{"formula": "Zr3PdC", "sg": "Cmcm", "xc": "r2SCAN", "bulk modulus [GPa]": 149}
{"formula": "V3Ru4Si", "sg": "Im-3m", "xc": "r2SCAN", "bulk modulus [GPa]": 260}
{"formula": "Sc3Pt5", "sg": "P-62m", "xc": "r2SCAN", "bulk modulus [GPa]": 156}
{"formula": "MnPtZn2", "sg": "Pmmn", "xc": "r2SCAN", "bulk modulus [GPa]": 140}
{"formula": "AgTaWO6", "sg": "Ima2", "xc": "r²SCAN+rVV10", "bulk modulus [GPa]": 118}
{"formula": "Mg3Te2Se", "sg": "Cc", "xc": "r²SCAN+rVV10", "bulk modulus [GPa]": 42}
{"formula": "YAl2", "sg": "Cmmm", "xc": "r2SCAN", "bulk modulus [GPa]": 71, "lab value": "YAl2 (Fd-3m): bulk modulus 80 GPa"}
{"formula": "ordered TiGe0.25Si1.75", "sg": "P-1", "xc": "r²SCAN+rVV10", "bulk modulus [GPa]": 135}
{"formula": "BiBr2F", "sg": "Immm", "xc": "r²SCAN+D4", "bulk modulus [GPa]": 21}
{"formula": "LaRhI", "sg": "P-3m1", "xc": "r²SCAN+rVV10", "bulk modulus [GPa]": 38}
{"formula": "Sc2Fe3Ir", "sg": "P6_3/mmc", "xc": "r2SCAN", "bulk modulus [GPa]": 128}
{"formula": "ZnIrB4C16N16", "sg": "C2/m", "xc": "r²SCAN+rVV10", "bulk modulus [GPa]": 22}
{"formula": "Sc5AsSe4", "sg": "I4/m", "xc": "r²SCAN+rVV10", "bulk modulus [GPa]": 90}
{"formula": "HgPb26", "sg": "Fm-3m", "xc": "r2SCAN", "bulk modulus [GPa]": 43}
{"formula": "Tm3NiAl3Si2", "sg": "P-62m", "xc": "r²SCAN+rVV10", "bulk modulus [GPa]": 108}
{"formula": "TbPdSn", "sg": "P-62m", "xc": "r2SCAN", "bulk modulus [GPa]": 104}